DFT results

Compound & Symmetry & Theory & Result \\
\hline
MnBaSi & P4/nmm & r²SCAN, under hydrostatic pressure & bulk modulus under hydrostatic pressure 24 GPa \\
ZnBaF$_4$ & Cmc2$_1$ & PBE0 & theoretical band gap 7.79 eV \\
BaSiH$_2$ & Pnma & HSE06 hybrid DFT & theoretical band gap 0.46 eV \\
RuTiGe & Ima2 & r2SCAN meta-GGA & density 8.28 g/cm³; energy above competing phases 7 meV/atom; cohesive energy 5.68 eV/atom; states at Fermi level 0.30 per eV per atom \\
CaAl2Si2-type Mg$_2$BaAs$_2$ & - & the learned potential PET-MAD & height above the crystal of the lowest other structure that a search finds 31 meV per atom \\
CuNaS & P6$_3$/mmc & HSE06 hybrid DFT & volume 18.0 Å³ per atom \\
Na2ZnCo2O5 & P21/m & r2SCAN meta-GGA & density 5.47 g/cm³; energy above competing phases 32 meV/atom; cohesive energy 4.29 eV/atom \\
Cu$_3$LuO$_4$ & Pm-3n & r2SCAN meta-GGA & net moment 0.00 μB per atom \\
GaIr$_4$W$_2$V & Pmm2 & r2SCAN meta-GGA & net moment 0.00 μB per atom \\
Tl$_4$CO$_3$ICl & Pmm2 & r²SCAN+rVV10 & energy of formation -1.09 eV per atom \\
NiF$_2$ & R-3m & GGA-PBE & net moment 0.67 μB per atom \\
HgTl$_2$F$_8$ & Cm & GGA-PBEsol & density 8.88 g/cm³ \\